{"formula": "perovskite phase of AgNbO3", "case": "space group P21/c, zero stress, pseudocubic axes with a ≤ b ≤ c", "xc": "DFT (LDA)", "remark": "this method missed its lab check", "a [angstrom]": 3.863, "lattice parameter b [angstrom]": 3.863, "unit-cell edge length c [angstrom]": 3.909, "V per formula unit [Å^3]": 58.26}
{"formula": "Al,Ti-codoped polar orthorhombic (Pca2_1) Hf0.5Zr0.5O2 with Al on 12.5% and Ti on 6.25% of the cation sites and compensating vacancies on 3.12% of the O sites", "case": "0 GPa, Hf13Zr13Al4Ti2O62 quasirandom supercell, single configuration", "xc": "DFT-HSE06", "remark": "not checked against measurements; the polar phase is strongly distorted; a more distorted form of the stress-free polar phase is lower", "lattice constant a [angstrom]": 5.290, "lattice constant b [angstrom]": 4.972, "cell parameter c [angstrom]": 5.086}
{"formula": "ScHCl", "sg": "R-3m", "xc": "DFT-r2SCAN", "remark": "without dispersion, so weakly bound layers or chains may lie too far apart", "a-axis length of the hexagonal cell [angstrom]": 3.489, "hexagonal lattice constant c [angstrom]": 27.194}
{"formula": "rock salt GaN with Zn on 8.33% of the cation sites and Nb on 4.17% of the cation sites", "case": "stress-free, one quasi-random Ga42Zn4Nb2N48 cell", "xc": "r2SCAN+rVV10", "remark": "not checked against measurements", "lattice constant a [angstrom]": 4.236}